Calculated properties

compound	symmetry	case	method	surface formation energy [J/m2]
Na3GaAs2	Ibam	(101) surface	r2SCAN	0.42